Task: estimate the r2SCAN meta-GGA result for the (001) surface of Na8Tl7Ni8GeF48 (C2) (remark: may be polar).
Answer: surface energy 0.3 J/m2

Task: estimate the r2SCAN meta-GGA result for the (101̄1) face of Fe₆MgGe₆ (P6/mmm).
Answer: surface energy 1.4 J/m2

Task: estimate the r2SCAN+rVV10 result for the (430) face of dimorphite (tetraarsenic trisulfide).
Answer: surface energy 0.2 J/m2

Q: What does r2SCAN+rVV10 give for the (101̄1) face of TiYSbO₆ (P312)?
A: The surface energy is 1.3 J/m2.

Task: estimate the r2SCAN meta-GGA result for the (101̄0) face of NiSc₆Te₂ (P6̄2m).
Answer: surface energy 0.8 J/m2

Task: estimate the r2SCAN meta-GGA result for the (111) face of ZnHg₁₁Cs₁₂Sb₁₂Se₃₆ (Cm) (remark: perhaps lowered by a distortion).
Answer: surface energy 0.2 J/m2

Q: What does r2SCAN meta-GGA give for the (001) face of Sn₈Fe₇NiCu₁₆Se₃₂ (Cm) (remark: may be polar)?
A: The surface energy is 0.6 J/m2.

Q: What does r2SCAN meta-GGA give for the (101) surface of LiZn2GaS4 (I-42m)?
A: The surface energy is 0.6 J/m2.

Q: What does r2SCAN meta-GGA give for the (001) face of TlZnPO₄ (thallium zinc phosphate) (P2₁)?
A: The surface energy is 0.5 J/m2.

Task: estimate the r2SCAN meta-GGA result for the (20-1) surface of Nb3C2 (C2/m).
Answer: surface energy 2.1 J/m2

Q: What does r2SCAN meta-GGA give for the (0001) surface of Hf2Os3Al (R-3m)?
A: The surface energy is 2.4 J/m2.

Task: estimate the r2SCAN meta-GGA result for the (110) face of Ga₇ScAg₁₆B₈Se₃₂ (I4̄).
Answer: surface energy 0.3 J/m2